Calculated properties

Formula & Space group & Theory & Result \\
\hline
Tl2TcBrCl6 & P1 & r2SCAN+rVV10 & effective electron mass at 9° to the ab-plane normal 2.3 m_e; m$_e$* (30° from [110]) 4.4 m_e; m$_e$* at 4° from b 4.9 m_e \\
PZnZr$_2$ & P2$_1$/m & DFT-r2SCAN & elastic tensor component C$_{11}$ 266 GPa; elastic tensor component C$_{12}$ 82.1 GPa; elastic tensor component C$_{13}$ 68.2 GPa; elastic tensor component C$_{22}$ 242 GPa; elastic tensor component C$_{23}$ 109 GPa; elastic tensor component C$_{33}$ 217 GPa \\
BMgRh$_3$ & Amm2 & DFT-r2SCAN & L* (CIELAB colour) 80; a* -1; colour coordinate b* 2; chroma in the CIE L*a*b* colour space 2 \\
Bi2MgZrO6 & R3 & r2SCAN shifted to the HSE06 gap+SOC & absorption threshold for vertical transitions at α = 1 μm⁻¹ 3.87 eV; computed blueshift of the absorption onset from the bandgap 0.06 eV; absorption threshold for vertical transitions at α = 10 μm⁻¹ 3.95 eV; α$_{dir}$(589 nm) 0.00 per μm; maximum theoretical PV efficiency for a 0.5-micrometer-thick absorber (direct absorption only) 0.1 % \\
BiC$_2$CsO$_6$ & C2/c & DFT-r2SCAN & 2p-projected electron count per C site in the occupied bands 1.4; occupied C 2p band center relative to the valence band maximum -5.67 eV; 2p-projected electron count per O site in the occupied bands 4.8; occupied O 2p band center relative to the valence band maximum -2.94 eV \\
CrGaMnV & F$\bar{4}$3m & DFT-r2SCAN & d ln μ/d ln V of the magnetic moment μ 1.86; K 129 GPa \\
F$_6$I$_2$Rb$_3$W & C2/m & r2SCAN+U & formation energy from the elements -2.47 eV per atom \\
AgLa$_3$ & Imm2 & DFT-r2SCAN & elastic tensor component C$_{44}$ 9.9 GPa; elastic tensor component C$_{55}$ 14.5 GPa; elastic tensor component C$_{66}$ 19.3 GPa \\